With PBE0, we obtain for a pair made of a Mg-for-Al substitution and a N-for-O substitution in rhombohedral AlLaO<sub>3</sub> an E<sub>b</sub> (positive if bound) for (Mg<sub>Al</sub>–N<sub>O</sub>)<sup>+4</sup> formed from Mg<sub>Al</sub><sup>0</sup> + N<sub>O</sub><sup>+4</sup> of 1.20 eV, an E<sub>b</sub> (positive if bound) for (Mg<sub>Al</sub>–N<sub>O</sub>)<sup>+3</sup> formed from Mg<sub>Al</sub><sup>-1</sup> + N<sub>O</sub><sup>+4</sup> of 1.36 eV, an E<sub>b</sub> (positive if bound) for (Mg<sub>Al</sub>–N<sub>O</sub>)<sup>+2</sup> formed from Mg<sub>Al</sub><sup>-1</sup> + N<sub>O</sub><sup>+3</sup> of 0.61 eV, an E<sub>b</sub> (positive if bound) for (Mg<sub>Al</sub>–N<sub>O</sub>)<sup>-1</sup> formed from Mg<sub>Al</sub><sup>-1</sup> + N<sub>O</sub><sup>0</sup> of -0.19 eV and an E<sub>b</sub> (positive if bound) for (Mg<sub>Al</sub>–N<sub>O</sub>)<sup>-2</sup> formed from Mg<sub>Al</sub><sup>-1</sup> + N<sub>O</sub><sup>-1</sup> of -0.48 eV.